* Gd2VO4(PO4) [I-4m2]: r2SCAN shifted to the HSE06 gap E_onset (direct absorption, α = 1/μm) 4.86 eV, calculated offset of the absorption onset above the band gap 0.21 eV, E_onset (direct absorption, α = 10/μm) 5.24 eV, direct absorption coefficient at 589 nm 0.00 per μm, ideal solar cell efficiency for a 0.5 μm thick absorber with direct absorption only 0.0 %
* Bi₂MoO₄(TeO₃)₂ [C2/c]: r2SCAN+rVV10 shifted to the HSE06 gap E_onset (direct absorption, α = 1/μm) 3.50 eV, calculated offset of the absorption onset above the band gap 0.09 eV, E_onset (direct absorption, α = 10/μm) 3.97 eV, direct absorption coefficient at 589 nm 0.00 per μm, ideal solar cell efficiency for a 0.5 μm thick absorber with direct absorption only 1.2 %
* C25H31O2Rh [P1]: r2SCAN+rVV10 shifted to the HSE06 gap E_onset (direct absorption, α = 1/μm) 4.02 eV, calculated offset of the absorption onset above the band gap 0.53 eV, E_onset (direct absorption, α = 10/μm) 4.05 eV, direct absorption coefficient at 589 nm 0.00 per μm, ideal solar cell efficiency for a 0.5 μm thick absorber with direct absorption only 0.2 %
* KSn3Cl7 [C2/m]: r2SCAN+rVV10 shifted to the HSE06 gap E_onset (direct absorption, α = 1/μm) 3.49 eV, calculated offset of the absorption onset above the band gap 0.36 eV, E_onset (direct absorption, α = 10/μm) 3.60 eV, direct absorption coefficient at 589 nm 0.00 per μm, ideal solar cell efficiency for a 0.5 μm thick absorber with direct absorption only 1.2 %
* Gd₂Si₄CN₆ [P2₁/c]: r2SCAN shifted to the HSE06 gap E_onset (direct absorption, α = 1/μm) 4.41 eV, calculated offset of the absorption onset above the band gap 0.17 eV, E_onset (direct absorption, α = 10/μm) 4.77 eV, direct absorption coefficient at 589 nm 0.00 per μm, ideal solar cell efficiency for a 0.5 μm thick absorber with direct absorption only 0.0 %
* SrCu(CO₃)₂ [P1̄]: r2SCAN shifted to the HSE06 gap E_onset (direct absorption, α = 1/μm) 4.21 eV, calculated offset of the absorption onset above the band gap 0.34 eV, E_onset (direct absorption, α = 10/μm) 4.60 eV, direct absorption coefficient at 589 nm 0.00 per μm, ideal solar cell efficiency for a 0.5 μm thick absorber with direct absorption only 0.0 %
* RbTaN₂ [I4̄2d]: r2SCAN shifted to the HSE06 gap E_onset (direct absorption, α = 1/μm) 3.48 eV, calculated offset of the absorption onset above the band gap 0.03 eV, E_onset (direct absorption, α = 10/μm) 3.77 eV, direct absorption coefficient at 589 nm 0.00 per μm, ideal solar cell efficiency for a 0.5 μm thick absorber with direct absorption only 1.3 %
* CeOF [P4/nmm]: r2SCAN+U shifted to the HSE06 gap E_onset (direct absorption, α = 1/μm) 3.91 eV, calculated offset of the absorption onset above the band gap 0.03 eV, E_onset (direct absorption, α = 10/μm) 3.98 eV, direct absorption coefficient at 589 nm 0.00 per μm, ideal solar cell efficiency for a 0.5 μm thick absorber with direct absorption only 0.1 %
* Mg₂FeV₃O₁₁ [P1̄]: r2SCAN+U shifted to the HSE06 gap E_onset (direct absorption, α = 1/μm) 3.50 eV, calculated offset of the absorption onset above the band gap 0.02 eV, E_onset (direct absorption, α = 10/μm) 4.19 eV, direct absorption coefficient at 589 nm 0.00 per μm, ideal solar cell efficiency for a 0.5 μm thick absorber with direct absorption only 0.9 %
* HoBr₂Cl [C2/m]: r2SCAN+rVV10 shifted to the HSE06 gap (remark: 4f levels left out) E_onset (direct absorption, α = 1/μm) 5.39 eV, calculated offset of the absorption onset above the band gap 0.31 eV, E_onset (direct absorption, α = 10/μm) 5.63 eV, direct absorption coefficient at 589 nm 0.00 per μm, ideal solar cell efficiency for a 0.5 μm thick absorber with direct absorption only 0.0 %
* Sc(NH3)3Cl3 [P-1]: r2SCAN+rVV10 shifted to the HSE06 gap E_onset (direct absorption, α = 1/μm) 5.92 eV, calculated offset of the absorption onset above the band gap 0.12 eV, E_onset (direct absorption, α = 10/μm) 6.07 eV, direct absorption coefficient at 589 nm 0.00 per μm, ideal solar cell efficiency for a 0.5 μm thick absorber with direct absorption only 0.0 %
* PbCdNiF₆ [P3̄1c]: r2SCAN+U shifted to the HSE06 gap E_onset (direct absorption, α = 1/μm) 5.68 eV, calculated offset of the absorption onset above the band gap 0.39 eV, E_onset (direct absorption, α = 10/μm) 5.78 eV, direct absorption coefficient at 589 nm 0.00 per μm, ideal solar cell efficiency for a 0.5 μm thick absorber with direct absorption only 0.0 %
* NpCl₄ [C2/m]: r2SCAN+rVV10 shifted to the HSE06 gap E_onset (direct absorption, α = 1/μm) 2.90 eV, calculated offset of the absorption onset above the band gap 0.14 eV, E_onset (direct absorption, α = 10/μm) 4.36 eV, direct absorption coefficient at 589 nm 0.00 per μm, ideal solar cell efficiency for a 0.5 μm thick absorber with direct absorption only 5.5 %
* AgZnFeF₆ [P3̄1c]: r2SCAN+U shifted to the HSE06 gap E_onset (direct absorption, α = 1/μm) 3.33 eV, calculated offset of the absorption onset above the band gap 0.01 eV, E_onset (direct absorption, α = 10/μm) 3.39 eV, direct absorption coefficient at 589 nm 0.00 per μm, ideal solar cell efficiency for a 0.5 μm thick absorber with direct absorption only 1.5 %
* FrMnInF₆ [Imma]: r2SCAN+U shifted to the HSE06 gap E_onset (direct absorption, α = 1/μm) 4.13 eV, calculated offset of the absorption onset above the band gap 0.72 eV, E_onset (direct absorption, α = 10/μm) 7.72 eV, direct absorption coefficient at 589 nm 0.00 per μm, ideal solar cell efficiency for a 0.5 μm thick absorber with direct absorption only 0.2 %
* RbLiMgS2 [I-4m2]: r2SCAN shifted to the HSE06 gap E_onset (direct absorption, α = 1/μm) 4.44 eV, calculated offset of the absorption onset above the band gap 0.21 eV, E_onset (direct absorption, α = 10/μm) 5.35 eV, direct absorption coefficient at 589 nm 0.00 per μm, ideal solar cell efficiency for a 0.5 μm thick absorber with direct absorption only 0.0 %
* LaMoO₄F [P2₁/c]: r2SCAN shifted to the HSE06 gap E_onset (direct absorption, α = 1/μm) 5.55 eV, calculated offset of the absorption onset above the band gap 0.09 eV, E_onset (direct absorption, α = 10/μm) 5.60 eV, direct absorption coefficient at 589 nm 0.00 per μm, ideal solar cell efficiency for a 0.5 μm thick absorber with direct absorption only 0.0 %
* YOF [Fddd]: r2SCAN shifted to the HSE06 gap E_onset (direct absorption, α = 1/μm) 6.86 eV, calculated offset of the absorption onset above the band gap 0.20 eV, E_onset (direct absorption, α = 10/μm) 7.65 eV, direct absorption coefficient at 589 nm 0.00 per μm, ideal solar cell efficiency for a 0.5 μm thick absorber with direct absorption only 0.0 %
* KAlGe₃O₈ [Cm]: r2SCAN shifted to the HSE06 gap E_onset (direct absorption, α = 1/μm) 5.65 eV, calculated offset of the absorption onset above the band gap 0.54 eV, E_onset (direct absorption, α = 10/μm) 6.39 eV, direct absorption coefficient at 589 nm 0.00 per μm, ideal solar cell efficiency for a 0.5 μm thick absorber with direct absorption only 0.0 %
* CuZnV₂O₇ [C2]: r2SCAN shifted to the HSE06 gap E_onset (direct absorption, α = 1/μm) 3.62 eV, calculated offset of the absorption onset above the band gap 0.29 eV, E_onset (direct absorption, α = 10/μm) 4.59 eV, direct absorption coefficient at 589 nm 0.00 per μm, ideal solar cell efficiency for a 0.5 μm thick absorber with direct absorption only 0.7 %
* C₁₆H₁₄CoN₂O₅ [P1̄]: r2SCAN+rVV10 shifted to the HSE06 gap E_onset (direct absorption, α = 1/μm) 3.26 eV, calculated offset of the absorption onset above the band gap 0.03 eV, E_onset (direct absorption, α = 10/μm) 3.34 eV, direct absorption coefficient at 589 nm 0.00 per μm, ideal solar cell efficiency for a 0.5 μm thick absorber with direct absorption only 2.4 %
* double perovskite LiLa₂NbO₆: r2SCAN shifted to the HSE06 gap E_onset (direct absorption, α = 1/μm) 5.21 eV, calculated offset of the absorption onset above the band gap 0.13 eV, E_onset (direct absorption, α = 10/μm) 5.40 eV, direct absorption coefficient at 589 nm 0.00 per μm, ideal solar cell efficiency for a 0.5 μm thick absorber with direct absorption only 0.0 %
* RbICl6 [C2/c]: r2SCAN+rVV10 shifted to the HSE06 gap E_onset (direct absorption, α = 1/μm) 3.03 eV, calculated offset of the absorption onset above the band gap 0.16 eV, E_onset (direct absorption, α = 10/μm) 3.09 eV, direct absorption coefficient at 589 nm 0.00 per μm, ideal solar cell efficiency for a 0.5 μm thick absorber with direct absorption only 3.9 %
* Rb2VO2F3 [Pnma]: r2SCAN shifted to the HSE06 gap E_onset (direct absorption, α = 1/μm) 5.11 eV, calculated offset of the absorption onset above the band gap 0.30 eV, E_onset (direct absorption, α = 10/μm) 5.15 eV, direct absorption coefficient at 589 nm 0.00 per μm, ideal solar cell efficiency for a 0.5 μm thick absorber with direct absorption only 0.0 %
* ZnVSiO₅ [P1̄]: r2SCAN+U shifted to the HSE06 gap E_onset (direct absorption, α = 1/μm) 2.92 eV, calculated offset of the absorption onset above the band gap 0.13 eV, E_onset (direct absorption, α = 10/μm) 3.18 eV, direct absorption coefficient at 589 nm 0.00 per μm, ideal solar cell efficiency for a 0.5 μm thick absorber with direct absorption only 5.1 %
* RbKCeCl₆ [P3̄1c]: r2SCAN+rVV10 shifted to the HSE06 gap E_onset (direct absorption, α = 1/μm) 3.42 eV, calculated offset of the absorption onset above the band gap 0.16 eV, E_onset (direct absorption, α = 10/μm) 3.47 eV, direct absorption coefficient at 589 nm 0.00 per μm, ideal solar cell efficiency for a 0.5 μm thick absorber with direct absorption only 1.6 %
* NaLaCl₄ [C2/c]: r2SCAN+rVV10 shifted to the HSE06 gap E_onset (direct absorption, α = 1/μm) 6.14 eV, calculated offset of the absorption onset above the band gap 0.10 eV, E_onset (direct absorption, α = 10/μm) 6.22 eV, direct absorption coefficient at 589 nm 0.00 per μm, ideal solar cell efficiency for a 0.5 μm thick absorber with direct absorption only 0.0 %
* K₂DyBiS₄ [P2/m]: r2SCAN+rVV10 shifted to the HSE06 gap (remark: 4f levels left out) E_onset (direct absorption, α = 1/μm) 3.14 eV, calculated offset of the absorption onset above the band gap 0.29 eV, E_onset (direct absorption, α = 10/μm) 3.72 eV, direct absorption coefficient at 589 nm 0.00 per μm, ideal solar cell efficiency for a 0.5 μm thick absorber with direct absorption only 3.2 %
* SrCaPbCl6 [P42nm]: r2SCAN+rVV10 shifted to the HSE06 gap E_onset (direct absorption, α = 1/μm) 5.56 eV, calculated offset of the absorption onset above the band gap 0.00 eV, E_onset (direct absorption, α = 10/μm) 5.57 eV, direct absorption coefficient at 589 nm 0.00 per μm, ideal solar cell efficiency for a 0.5 μm thick absorber with direct absorption only 0.0 %
* SrZnUO5 [C2/c]: r2SCAN shifted to the HSE06 gap + SOC E_onset (direct absorption, α = 1/μm) 3.75 eV, calculated offset of the absorption onset above the band gap 0.31 eV, E_onset (direct absorption, α = 10/μm) 4.71 eV, direct absorption coefficient at 589 nm 0.00 per μm, ideal solar cell efficiency for a 0.5 μm thick absorber with direct absorption only 0.5 %
* Cs2UBr4F2 [C2/m]: r2SCAN+U shifted to the HSE06 gap E_onset (direct absorption, α = 1/μm) 4.77 eV, calculated offset of the absorption onset above the band gap 1.30 eV, E_onset (direct absorption, α = 10/μm) 5.36 eV, direct absorption coefficient at 589 nm 0.00 per μm, ideal solar cell efficiency for a 0.5 μm thick absorber with direct absorption only 0.0 %
* C18H15Cl3O2 [P-1]: r2SCAN+rVV10 shifted to the HSE06 gap E_onset (direct absorption, α = 1/μm) 3.18 eV, calculated offset of the absorption onset above the band gap 0.00 eV, E_onset (direct absorption, α = 10/μm) 3.20 eV, direct absorption coefficient at 589 nm 0.00 per μm, ideal solar cell efficiency for a 0.5 μm thick absorber with direct absorption only 3.0 %